formula & system & functional & remark & quadrupole coupling C_Q of ¹⁷O [MHz] \\
\hline
amorphous InGaZnO4 (cooled at 3 K/ps) & O atom (bonded to 3 In; 3.06 Å from the defect) at interstitial H (charge -1; as H on metal; nearest metals In at 1.9 Å, Zn at 1.9 Å, Zn at 2.5 Å, In at 3.2 Å and In at 3.3 Å) & LAK on r2SCAN geometries & such values missed their lab check; a learned potential made the glass; usually not the lowest form at this charge; includes a lasting rearrangement of the glass & 5.51 \\